DFT results

| formula | space group | functional | result |
|---|---|---|---|
| Cr3Pd12Cu | P4/mmm | r2SCAN meta-GGA | mean Bader basin volume (Cr) 10.6 Å³; mean Bader basin volume (Pd) 15.9 Å³; mean Bader basin volume (Cu) 11.3 Å³ |
| Ba6N3H2Cl | P-3m1 | r2SCAN+rVV10 | mean Bader basin volume (Ba) 28.3 Å³; mean Bader basin volume (N) 20.5 Å³; mean Bader basin volume (H) 16.7 Å³; mean Bader basin volume (Cl) 32.5 Å³ |